Computed values

According to ωB97X-D3(BJ), the gas-phase protolysis WH2Cp2 + CH3CH2OH → WH2(CH3CH2O)Cp + CpH has a first reactant's reacting W–C bond length of 2.22 angstrom, a W-C Mayer BO (reacting bond, reactant 1) of 2.46, a W partial charge in the first reactant (Hirshfeld scheme) of 0.17 e, a separation between the H and O atoms of the second reactant's reacting bond of 0.96 angstrom and a Mayer bond order of the reacting H-O bond in the second reactant of 0.98.